ordered W0.5Mo0.5N in R3
functional: MACE-MPA-0 (machine-learned potential)
bulk modulus: 445 GPa

germanium-IV
functional: GGA-PBE
bulk modulus: 58 GPa
measured: Ge (Fd-3m): bulk modulus 74.9 GPa (298 K)

ordered HgS0.8Se0.2 in R3m
functional: PET-MAD-S 1.6 (machine-learned potential)
bulk modulus: 52 GPa

Ni2Ag3Cu11 in P3m1
functional: PET-OMat-S (machine-learned potential)
bulk modulus: 134 GPa

NaBa4Bi3O in I4/mcm
functional: MACE-MPA-0 (machine-learned potential)
bulk modulus: 24 GPa

TiTaFe2 in Fm-3m
functional: EAM (force field)
bulk modulus: 167 GPa

GaAl2As3 in P3m1, using the GaAl2P3 cell parameters
functional: GGA-PBEsol
bulk modulus: 115 GPa

Pb2InPO6 in P4/mmm
functional: MACE-MPA-0 (machine-learned potential)
bulk modulus: 127 GPa